formula; system; functional; remark; log10 of the desorption rate constant in s⁻¹ at 200 °C; log10 of the desorption rate constant in s⁻¹ at 300 °C; log10 of the desorption rate constant in s⁻¹ at 400 °C
CO2 adsorbed on Ru(10-15); -; detailed balance with unit sticking on rev-vdW-DF2; this method missed its lab check on binding energies; 3.8; 6.0; 7.5
SiBr2I2 adsorbed on the Si-terminated (10-11) surface of hexagonal MoSi2; -; detailed balance with unit sticking on optB88-vdW//rev-vdW-DF2; the same calculation in rev-vdW-DF2 missed its lab check on binding energies; 9.7; 11.0; 11.9
SiH4 adsorbed on Mo(110); -; detailed balance with unit sticking on rev-vdW-DF2; "this method missed its lab check on binding energies; some starts fell apart, so it may be short-lived"; -10.3; -5.7; -2.6
Si-terminated C49-TiSi2(021) slab (cell edges a < c < b) with adsorbed SiClI3; -; detailed balance with unit sticking on optB88-vdW//rev-vdW-DF2; "the same calculation in rev-vdW-DF2 missed its lab check on binding energies; some starts fell apart, so it may be short-lived"; 10.3; 11.4; 12.2
adsorbed Al(acac)(CH3)2 on rhodium (111); acac: acetylacetonate; detailed balance with unit sticking on rev-vdW-DF2; "this method missed its lab check on binding energies; a bond is so stretched that an adsorbate may be little more than its pieces; some starts fell apart, so it may be short-lived"; -2.6; 1.5; 4.4
SiH3OCH(CH2N(CH3)2)(CH3) adsorbate on the Ni-terminated δ-Ni2Si(100) slab (bulk lattice constants b < a < c); -; detailed balance with unit sticking on rev-vdW-DF2; "this method missed its lab check on binding energies; some starts fell apart, so it may be short-lived"; -13.0; -7.3; -3.4
C2H4 adsorbate on CoSi2(111), Si-terminated; -; detailed balance with unit sticking on r²SCAN+rVV10//rev-vdW-DF2; the same calculation in rev-vdW-DF2 missed its lab check on binding energies; 5.9; 7.8; 9.1
AlF3 adsorbed on Ir(111); -; detailed balance with unit sticking on r²SCAN+rVV10//rev-vdW-DF2; the same calculation in rev-vdW-DF2 missed its lab check on binding energies; -0.9; 2.1; 4.1